{"formula": "gaseous OsF3⁺", "case": "triplet, cation of: osmium trifluoride", "xc": "PBE0-D3(BJ)//ωB97X-D3(BJ)", "remark": "the singlet is spin-contaminated, so the true gap is probably about twice this", "relative electronic energy of the singlet (triplet = 0) [eV]": 0.40}
{"formula": "nitrogen substituting for oxygen in amorphous InGaZnO4 with a low density of 5.53 g/cm³", "case": "O site originally coordinated by Ga (1.87 Å) and three In (2.11, 2.24 and 2.42 Å)", "xc": "HSE06", "remark": "a learned potential made the glass; not checked against measurements, and a related check on crystals missed; one site in one model; includes a lasting rearrangement of the glass", "(1−/1+) thermodynamic transition level above the valence band edge [eV]": 1.80}
{"formula": "Cu2O(100) with bridging OH at an areal density of 5.6/nm², standing in for copper's native oxide", "case": "tetrakis(dimethylamido)hafnium adsorbed on a full inhibitor layer of 3-hexyne (bound by hexyne + H* → C6H11*; 2.8 per nm²), less one molecule per cell,, 1.43 nm² periodic slab model", "xc": "r²SCAN+rVV10", "closest H···H contact between the adsorbed molecule and the surface [Å]": 1.91, "z(Hf, precursor) − z(top heavy atom, undisturbed layer) [Å]": 1.1, "net Bader charge on the adsorbed molecule [e]": 0.01}
{"formula": "amorphous WO3 with 4.1 OH per nm² (a model of tungsten's native oxide)", "case": "tricarbonyl(trimethylenemethane)ruthenium adsorbed on a full inhibitor layer of acetic acid (bound by AcOH + OH* → C2H3O2* + H2O; 3.4 per nm²), less one molecule per cell,, 1.46 nm² cell", "xc": "optB88-vdW//r²SCAN+rVV10", "remark": "not checked against measurements; one patch of a glass that a learned potential made", "molecular adsorption energy (negative if bound) [eV]": -0.95}
{"formula": "amorphous SiO2 with 4.1 OH per nm²", "case": "reaction O-H* + Hf(MeCp)2Me(OMe) → O-Hf(MeCp)2(OMe)* + CH4 (Hf(MeCp)2Me(OMe) = methoxo(methyl)bis(methylcyclopentadienyl)hafnium) at a full inhibitor layer of bis(dimethylamino)dimethylsilane (bound by SiMe2(NMe2)2 + H* → SiC4H12N* + C2H7N; 2.1 per nm²), 1.45 nm² cell, gas at 10 Pa", "xc": "transition-state theory on ωB97M-V//r²SCAN+rVV10", "remark": "not checked against measurements; one patch of a glass that a learned potential made; the slab has a lower form; with estimated vibrations", "Arrhenius activation energy of the reaction from the adsorbed state at 250 °C [eV]": 1.57, "log10 of the first-order rate constant for reaction of the adsorbed species, in s⁻¹, at 250 °C": -2.3, "log10 of the rate constant of the reverse reaction in s⁻¹ at 250 °C": 3.2, "log10 of the reactive sticking coefficient at 250 °C": -12.0}
{"formula": "an adlayer of atomic N on Si-terminated ZrSi2(021) (axes c < a < b)", "case": "0.92 nm² cell", "xc": "rev-vdW-DF2", "remark": "not checked against measurements; the surface itself rearranges; at best metastable in rev-vdW-DF2; lies above a mixture of thinner and denser layers in rev-vdW-DF2", "E_f per adsorbate at 15.3 nm⁻² (average, referenced to N2(g)) [eV]": -0.98}
{"formula": "MoOCl4 adsorbed at the bare (110) facet of RuAl", "case": "coverage 1.00 per nm², reacted: split into MoOCl3 (on Al and Ru) and Cl (on Al and Ru), 1 Mo-Cl bond opened", "xc": "r²SCAN+rVV10", "remark": "this method missed its lab check; other products may be lower", "E_ads for reactive adsorption from the gas phase (negative if exothermic) [eV]": -5.14}
{"formula": "bare buckled-dimer Si(100), p(2×2) cell, following HCl adsorption to 6.8 × 10¹⁴ molecules cm⁻²", "case": "reaction HCl(g) → HCl(surface, split or whole), in-plane supercell area: 1.18 nm2", "xc": "r²SCAN+rVV10", "remark": "this method missed its lab check on metals; a rebuilt layer, which a real surface needn't reach", "mean differential reaction energy over the range from zero to this coverage [eV]": -1.91, "mean reaction energy between 5.1 nm⁻² and this coverage [eV]": -0.77}
{"formula": "wurtzite Ga0.75Sc0.25N with Y on 8.33% of the cation sites", "case": "stress-free, one quasi-random Ga32Sc12Y4N48 cell", "xc": "r²SCAN+rVV10", "mean net Bader charge of Ga [e]": 1.64, "mean net Bader charge of Y [e]": 1.98, "mean net Bader charge of Sc [e]": 1.89, "mean net Bader charge of N [e]": -1.73}
{"formula": "tetragonal (P42/nmc) phase of HfO2 doped with Y on 6.25% of cation sites, with 1.56% of the O sites vacant for charge compensation", "case": "relaxed lattice parameters and positions (zero stress), one Hf30Y2O63 SQS, no configurational averaging", "xc": "r²SCAN+rVV10", "smallest pseudocubic lattice constant [Å]": 5.065, "bpc (apc ≤ bpc ≤ cpc) [Å]": 5.072, "longest pseudocubic lattice parameter [Å]": 5.153}
{"formula": "adsorbed HCl on bare Nb(110)", "case": "molecularly adsorbed at 0.81 per nm²", "xc": "rev-vdW-DF2", "remark": "at best metastable, as a reacted form is lower in r2SCAN+rVV10", "shortest adsorbate–surface Cl–Nb distance [Å]": 2.77}
{"formula": "zinc telluride", "sg": "#216", "case": "γ-line for a rigid shift of 1/2[1-10] on the (111) plane, on the shuffle plane, electron density ne = 2×10²⁰ /cm³ (free carriers)", "xc": "HSE06 on r²SCAN geometries", "remark": "not checked against measurements", "γus (normal relaxation only) [mJ/m²]": 697}